First-principles data

When Ti3S2Br6 [P-3m1] (no spin) is calculated with r²SCAN+rVV10, the density is 4.29 g/cm³, the cohesive energy is 4.13 eV/atom and the states at Fermi level is 0.577 per eV per atom. When LiCrGeO4 [P-4m2, no. 115] is calculated with r²SCAN+U, the energy above competing phases is 26 meV/atom. We ran PBE on Ti5Mo5Ge2B4 [Cm, no. 8] and found that its net moment is 0.00 μB/atom. When BaMg2Mo3O12 [R-3c] is calculated with r²SCAN+U, the energy of formation is -2.46 eV/atom. We ran r²SCAN+rVV10 on Hg3SbAsS3 [P3, no. 143] and found that its energy of formation is -0.15 eV/atom. When La4Cu2O4Se3 [Amm2] is calculated with HSE06, the calculated band gap is 2.63 eV. We ran PBE0 on alpha-LiAlO2 [R-3m] and found that its calculated least direct gap is 9.32 eV, its density is 3.43 g/cm³ and its energy above competing phases is -82 meV/atom. In experiments on it, the density is 3.401 g/cm³ (α). We ran r2SCAN on Zr3CdAl3 [P-6m2] and found that its energy of formation is -0.33 eV/atom. When K3CrO4 (potassium chromate(V)) [Fmm2, no. 42] is calculated with r²SCAN+U, the net moment is 0.00 μB/atom. We ran PBE on Li5Cu2O7(O2)3 [P1, no. 1] and found that its volume is 10.9 Å³/atom. We ran r2SCAN on NaCrON [Pna21, no. 33] and found that its energy of formation is -1.26 eV/atom. We ran PBEsol, at 300 K with vibrations on NbNi2Be3 [P6/mmm, no. 191] and found that its volume at 300 K with vibrations by PBEsol is 10.47 Å³ per atom. When LuSF [R-3m] is calculated with PBE, the bulk modulus is 81 GPa. We ran r2SCAN on KSrTiNbO6 [P4mm, no. 99] and found that its net moment is 0.00 μB/atom. We ran r²SCAN+U on Rb3NiF6 [C2/m, no. 12] (remark: the magnetic order is undecided) and found that its net moment is 0.00 μB/atom. When CsTaS4 [Cmcm] is calculated with r²SCAN+rVV10, the energy of formation is -1.03 eV/atom.